First-principles data

In3 Sn4 Ti4 Tl1 [Cm, monoclinic] / PET-OMat-S (machine-learned potential) / Debye temperature from elastic wave velocities 259.4 K
Mg4Rh8Al3Si [Pm-3m] / DFT-PBEsol / Debye temperature from elastic wave velocities 489.3 K
Ge6 Nb2 Ta1 [C222, orthorhombic] / DFT-PBEsol / Debye temperature from elastic wave velocities 465.8 K
Hf3 Pt2 Sc1 [Pmc2_1, orthorhombic] / DFT-PBEsol / Debye temperature from elastic wave velocities 231.4 K
Ni2 Ta1 Zn1 [P4/mmm, tetragonal] / DFT-PBEsol / Debye temperature from elastic wave velocities 364.8 K
Ge3 La3 Pd1 [Imm2, orthorhombic] / DFT-PBEsol / Debye temperature from elastic wave velocities 220.5 K
Ba3SiGe2O9 [R-3m] / rigid-ion Morse (force field) / Debye temperature from elastic wave velocities 477.8 K
Bi4 Ca4 Cs2 K1 Rb1 [I4mm, tetragonal] / hybrid DFT (HSE06) / Debye temperature from elastic wave velocities 131.4 K
La1 Rh2 Zn5 [Immm, orthorhombic] / DFT-PBEsol / Debye temperature from elastic wave velocities 228.4 K
Cu4SnSiS6 [Cm] / DFT (r2SCAN) / Debye temperature from elastic wave velocities 337.0 K
Ni1 Pt1 Si2 [Pmn2_1, orthorhombic] / hybrid DFT (HSE06) / Debye temperature from elastic wave velocities 409.3 K
Ga1 Pd2 Sc2 [Immm, orthorhombic] / DFT-PBEsol / Debye temperature from elastic wave velocities 263.9 K
Au1 Cu8 [Immm, orthorhombic] / EAM (force field) / Debye temperature from elastic wave velocities 232.4 K
Ca3 O1 S5 [Imm2, orthorhombic] / MACE-MPA-0 (machine-learned potential) / Debye temperature from elastic wave velocities 285.1 K
Au3 La3 Pd2 [Cmcm, orthorhombic] / DFT-PBEsol / Debye temperature from elastic wave velocities 176.1 K
Hf2ZrRhAu2Al3 [Amm2] / DFT-PBEsol / Debye temperature from elastic wave velocities 329.0 K